DFT results

| compound | symmetry | method | mean atomic volume [Å3/atom] |
|---|---|---|---|
| LuCoB2O6 | P-1, triclinic | r2SCAN+U | 9 |
| Co2B6O9ClF2(NO3) | R-3, rhombohedral | r2SCAN+U+rVV10 | 10 |